Simulation summary

[HSE06-D3(BJ)//r2SCAN+rVV10 with a ωB97M-V cluster correction] otherwise H-covered Ge(001)-2×1, reaction SiH2Cl2(g) → SiH2Cl* + Cl* (dissociative adsorption; SiH2Cl goes to the Ge atom and Cl to the Ga atom) at the two atoms of one dimer (bare Ge and bare Ga), 2.56 nm² cell (remark: not checked against measurements): adsorption energy before reaction, E(adsorbed) − E(separated) = -0.66 eV